DFT results

the reactant complex of the gas-phase reaction CoCp(CO) + Si(CH3)(OSiH3)3 → Co(Si(OSiH3)3)(CH3)Cp(CO), triplet; second reactant: a molecular model of a methyl; surface modeled: a low-k organosilicate / PBE0-D3(BJ)//ωB97X-D3(BJ) (remark: not checked against measurements) / enthalpy at 298 K relative to the separated reactants -34.3 kJ/mol
product complex of the gas-phase oxygen transfer Ir(acac)(CO)2 + N2O → IrO(acac)(CO)2 + N2, singlet; acac: acetylacetonate / PW6B95-D3(BJ)//ωB97X-D3(BJ) (remark: not checked against measurements; spin-contaminated) / enthalpy at 298 K relative to the separated reactants 96.1 kJ/mol
the reactant complex of the gas-phase ligand exchange MoO2I2 + Al(CH3)2Cl → MoO2ClI + Al(CH3)2I, singlet / PW6B95-D3(BJ)//ωB97X-D3(BJ) (remark: not checked against measurements) / enthalpy at 298 K relative to the separated reactants -85.7 kJ/mol
reactant complex of the gas-phase protolysis MoH2Cp2 + HI → MoH2CpI + CpH, singlet / PW6B95-D3(BJ)//ωB97X-D3(BJ) (remark: not checked against measurements) / enthalpy at 298 K relative to the separated reactants -31.6 kJ/mol
the reactant complex of the gas-phase reaction Al(CH3CH(CH3)O)(CH3)2 + cyclo[CH2SiH2CH2SiH2] → Al(CH2SiH2CH2SiH2OCH(CH3)2)(CH3)2, singlet; second reactant: a molecular model of a carbosilane ring of two Si; surface modeled: a low-k organosilicate / ωB97M-V//ωB97X-D3(BJ) (remark: not checked against measurements) / enthalpy at 298 K relative to the separated reactants -28.1 kJ/mol
an intermediate of the gas-phase ligand exchange NbF5 + AlI3 → NbF4I + AlFI2, singlet, with both the old and the new bonds / ωB97M-V//ωB97X-D3(BJ) (remark: not checked against measurements) / enthalpy at 298 K relative to the separated reactants -103.5 kJ/mol
reactant complex of the gas-phase ligand exchange Ni(tmeda)Cl2 + AlH(CH3)2 → NiH(tmeda)Cl + Al(CH3)2Cl, triplet; tmeda: tetramethylethylenediamine / ωB97M-V//ωB97X-D3(BJ) (remark: not checked against measurements) / enthalpy at 298 K relative to the separated reactants -87.5 kJ/mol
encounter complex in the gas-phase protolytic reaction of ZrF$_4$ with CH$_3$OH yielding Zr(CH$_3$O)F$_3$ and HF, singlet / PW6B95-D3(BJ)//ωB97X-D3(BJ) (remark: not checked against measurements) / enthalpy at 298 K relative to the separated reactants -76.5 kJ/mol
encounter complex in the gas-phase protolytic reaction of Al(CH$_3$)$_2$Cl with HCOOH yielding Al(HCOO)(CH$_3$)Cl and CH$_4$, singlet / PW6B95-D3(BJ)//ωB97X-D3(BJ) (remark: not checked against measurements) / enthalpy at 298 K relative to the separated reactants -109.5 kJ/mol
complex formed by WCl$_5$ and Si(O)(OSiH$_3$)$_2$ before they react in the gas phase to yield W(OSiCl(OSiH$_3$)$_2$)Cl$_4$, doublet; second reactant: a molecular model of a silanone, which is an Si=O; surface modeled: silica / r2SCAN-D4//ωB97X-D3(BJ) (remark: not checked against measurements; strong spin-orbit coupling is left out) / enthalpy at 298 K relative to the separated reactants -63.2 kJ/mol
the reactant complex of the gas-phase reaction C6H5NH2 + Si(OH)3(Si(OH)3) → SiH(OH)3 + Si(OH)3(NHC6H5), singlet; second reactant: a molecular model of an oxygen vacancy, which is an Si-Si bond; surface modeled: silica / r2SCAN-D4//ωB97X-D3(BJ) (remark: not checked against measurements) / enthalpy at 298 K relative to the separated reactants -45.1 kJ/mol
C$_6$H$_5$NH$_2$···Si(O)(OSiH$_3$)$_2$ reactant complex on the gas-phase reaction path to Si(OH)(OSiH$_3$)$_2$(NHC$_6$H$_5$), singlet; second reactant: a molecular model of a silanone, which is an Si=O; surface modeled: silica / ωB97M-V//ωB97X-D3(BJ) (remark: not checked against measurements) / enthalpy at 298 K relative to the separated reactants -135.8 kJ/mol
the reactant complex of the gas-phase oxidative addition PtCl2(CO) + CH4 → PtH(CH3)Cl2(CO), singlet / r2SCAN-D4//ωB97X-D3(BJ) (remark: not checked against measurements) / enthalpy at 298 K relative to the separated reactants -46.5 kJ/mol
product complex of the gas-phase protolysis CoCp2 + CH3OH → Co(CH3O)Cp + CpH, doublet / r2SCAN-D4//ωB97X-D3(BJ) (remark: not checked against measurements) / enthalpy at 298 K relative to the separated reactants 29.9 kJ/mol
reactant complex of the gas-phase reaction Al(CH3CH(CH3)O)(CH3)2 + Si(NH2)4 → Al(NHSi(NH2)3)(CH3)2 + CH3CH(CH3)OH, singlet; second reactant: a molecular model of an amino group; surface modeled: silicon nitride / r2SCAN-D4//ωB97X-D3(BJ) (remark: not checked against measurements) / enthalpy at 298 K relative to the separated reactants -119.7 kJ/mol
the reactant complex of the gas-phase ligand exchange IrF6 + Al(CH3)2Cl → IrClF5 + Al(CH3)2F, quartet / PBE0-D3(BJ)//ωB97X-D3(BJ) (remark: not checked against measurements; strong spin-orbit coupling is left out) / enthalpy at 298 K relative to the separated reactants -165.1 kJ/mol
the reactant complex of the gas-phase reaction Hf(CH3)2Cp2 + Si(OH)2(OSiH3)2 → Hf(OSi(OH)(OSiH3)2)(CH3)Cp2 + CH4, singlet; second reactant: a molecular model of a geminal silanol; surface modeled: silica / PW6B95-D3(BJ)//ωB97X-D3(BJ) (remark: not checked against measurements) / enthalpy at 298 K relative to the separated reactants -32.9 kJ/mol
the reactant complex of the gas-phase ligand exchange AlH(CH3)2 + Al(C2H5)3 → Al(C2H5)(CH3)2 + AlH(C2H5)2, singlet / ωB97M-V//ωB97X-D3(BJ) (remark: not checked against measurements) / enthalpy at 298 K relative to the separated reactants -89.8 kJ/mol
the reactant complex of the gas-phase reaction Si(CH3)3(OCH3) + Si(O)(OSiH3)3 → Si(CH2)(CH3)2(OCH3) + Si(OH)(OSiH3)3, doublet; second reactant: a molecular model of a non-bridging oxygen, which is an Si-O radical; surface modeled: silica / PW6B95-D3(BJ)//ωB97X-D3(BJ) (remark: not checked against measurements) / enthalpy at 298 K relative to the separated reactants -45.1 kJ/mol
entrance-channel complex of the gas-phase WCl$_5$ + Si(NH$_2$)(OSiH$_3$)$_3$ → W(NH$_2$)Cl$_4$ + SiCl(OSiH$_3$)$_3$ reaction, doublet; second reactant: a molecular model of an amino group on oxide; surface modeled: silicon oxynitride / PBE0-D3(BJ)//ωB97X-D3(BJ) (remark: not checked against measurements; strong spin-orbit coupling is left out) / enthalpy at 298 K relative to the separated reactants -116.1 kJ/mol
intermediate in the gas-phase formation of TaHF$_4$ and BH$_2$F from TaF$_5$ and BH$_3$ via ligand exchange, singlet, with both the old and the new bonds / r2SCAN-D4//ωB97X-D3(BJ) (remark: not checked against measurements) / enthalpy at 298 K relative to the separated reactants -63.3 kJ/mol
entrance-channel complex of the gas-phase AlH(CH$_3$)$_2$ + Si$_2$Cl$_6$ → AlH(SiCl$_3$)(CH$_3$) + SiCl$_3$CH$_3$ silylation, singlet / r2SCAN-D4//ωB97X-D3(BJ) (remark: not checked against measurements) / enthalpy at 298 K relative to the separated reactants -26.9 kJ/mol
entrance-channel complex of the gas-phase HfCl$_4$ + SiF(OSiH$_3$)$_3$ → HfCl$_3$F + SiCl(OSiH$_3$)$_3$ reaction, singlet; second reactant: a molecular model of a fluoride; surface modeled: silica / PBE0-D3(BJ)//ωB97X-D3(BJ) (remark: not checked against measurements) / enthalpy at 298 K relative to the separated reactants -42.4 kJ/mol
an intermediate of the gas-phase ligand exchange Pt(CH3)2(cod) + Si2H6 → PtH(CH3)(cod) + CH3SiH2SiH3, singlet, whose only reacting bonds are the old Pt-C and the new Pt-H; cod: 1,5-cyclooctadiene / PW6B95-D3(BJ)//ωB97X-D3(BJ) (remark: not checked against measurements) / enthalpy at 298 K relative to the separated reactants 6.5 kJ/mol